{"compound": "Pt2PdCoO6", "space_group": "Cmmm", "method": "r2SCAN+U", "average frequency weighted by the Co partial VDOS [1/cm]": 169, "average frequency weighted by the Pd partial VDOS [1/cm]": 221, "average frequency weighted by the Pt partial VDOS [1/cm]": 204, "average frequency weighted by the O partial VDOS [1/cm]": 529}
{"compound": "silver orthovanadate", "space_group": "C2/c", "method": "HSE06", "ion-clamped dielectric constant": 4.88, "optical index n": 2.21, "birefringence": 0.097, "sub-bandgap reflectance": 0.142, "electronic polarizability volume [Å³ per formula unit]": 15.6}
{"compound": "SrY2S4", "space_group": "Cmcm", "system": "holes", "method": "r2SCAN with spin–orbit coupling", "S at carrier concentration 1e+18 cm⁻³ and T = 600 K [μV K⁻¹]": 647, "S at carrier concentration 1e+19 cm⁻³ and T = 600 K [μV K⁻¹]": 449, "S at carrier concentration 1e+20 cm⁻³ and T = 600 K [μV K⁻¹]": 259, "S at carrier concentration 1e+21 cm⁻³ and T = 600 K [μV K⁻¹]": 110}
{"compound": "PdCo2Te4", "space_group": "Fd-3m", "method": "r2SCAN", "room-temperature resistivity [μΩ-cm]": 49.0}
{"compound": "Ag2GeTe2S", "space_group": "Cmc2_1", "system": "CB electrons", "method": "HSE06 with spin–orbit coupling", "S at carrier concentration 1e+18 cm⁻³ and T = 900 K [μV K⁻¹]": -283, "S at carrier concentration 1e+19 cm⁻³ and T = 900 K [μV K⁻¹]": -312, "S at carrier concentration 1e+20 cm⁻³ and T = 900 K [μV K⁻¹]": -191, "S at carrier concentration 1e+21 cm⁻³ and T = 900 K [μV K⁻¹]": -92}
{"compound": "BiP3O9", "space_group": "C2221", "system": "holes", "method": "HSE06 with spin–orbit coupling", "maximum power factor per unit relaxation time (PF/τ) at 300 K [×10¹⁰ W/(m K² s)]": 13, "maximum power factor per unit relaxation time (PF/τ) at 600 K [×10¹⁰ W/(m K² s)]": 14, "maximum power factor per unit relaxation time (PF/τ) at 900 K [×10¹⁰ W/(m K² s)]": 13}
{"compound": "SnHgCu2Se3S", "space_group": "Cm", "system": "at a temperature of 300 K", "method": "r2SCAN", "phonon frequency below which 50% of the heat is carried for a grain size of 100 nm [1/cm]": 30, "phonon frequency below which 90% of the heat is carried for a grain size of 100 nm [1/cm]": 89}
{"compound": "MnCs3O3", "space_group": "P-1", "method": "r2SCAN+U", "per-axis rms displacement of Cs atoms from equilibrium at 0 K [Å]": 0.047, "per-axis rms displacement of Mn atoms from equilibrium at 0 K [Å]": 0.045, "per-axis rms displacement of O atoms from equilibrium at 0 K [Å]": 0.071}